{"compound": "Ge₂HfNbPt₂", "space_group": "Pmn2₁", "method": "r2SCAN", "density [g/cm³]": 13.66, "mean distance to the nearest neighbour [Å]": 2.564, "lattice constant a [Å]": 3.948, "lattice constant b [Å]": 6.541, "lattice constant c [Å]": 7.595, "mean distance from Hf to its 15 nearest neighbours [Å]": 3.052}